First-principles data

PBEsol gives the mercury palladium telluride HgPd2Te3 [P-3m1] a formation energy per atom of -0.33 eV per atom.

r2SCAN+rVV10 gives CsP3O8 [P-1] a formation energy per atom of -2.26 eV per atom.

r2SCAN+rVV10 predicts that Si(CN2)2 [Pn-3m] has a formation energy per atom of -0.21 eV per atom.

r²SCAN predicts that SrCaYBiO6 [P-1] has a formation energy per atom of -2.66 eV per atom.

r2SCAN+rVV10 gives Ga4GeSb2Te [I-42m] a formation energy per atom of -0.21 eV per atom.

r²SCAN gives BaGa2O4 [P21/m] a formation energy per atom of -2.33 eV per atom.

r²SCAN gives TcAl2 [Fddd] a formation energy per atom of -0.48 eV per atom.

r²SCAN gives the strontium mercury chloride SrHgCl4 [I41/a] a formation energy per atom of -1.80 eV per atom.

r2SCAN+rVV10 gives the bismuth selenide Bi2Se [P-3m1] a formation energy per atom of -0.18 eV per atom.

r2SCAN+rVV10 predicts that Ca3Si2P4 [P21/c] has a formation energy per atom of -1.05 eV per atom.

PBE0 predicts that Ca5(BO3)3F [Cm] has a formation energy per atom of -3.11 eV per atom.

r²SCAN gives the calcium nickel ruthenium boride Ca3Ni6RuB2 [Cm] a formation energy per atom of -0.27 eV per atom.